Crystal  Case  Theory  Remark  E_sol (bixbyite Y2O3 and H2O consumed, monoclinic HfO2 released) [eV per Y]
a free-standing (-111) film of 6 cation layers cut from monoclinic (P21/c) Hf0.5Zr0.5O2  Hf and Zr in alternate planes, bare, doped with 1 Y for Hf and 1 interstitial H per 44 Å² cell, dopants in the second cation layer  one-shot HSE06 on r2SCAN+rVV10 orbitals and geometries  not checked against measurements  0.260